Calculated properties

rhombohedral Nb2W2Mo3 (No. 160), at 5 GPa by PET-OMat-S (machine-learned potential) → average volume per atom 16.7 Å³/atom
VSn2S5Se (P3m1), -2.4% uniaxial strain along [1-100], other dimensions held by LDA → N(E) within ~0.2 eV of EF 0.220 states/eV per atom, spin polarisation of the electronic states near the Fermi level 87.22 %, largest single-site spin moment (m_max) 1.126 μ_B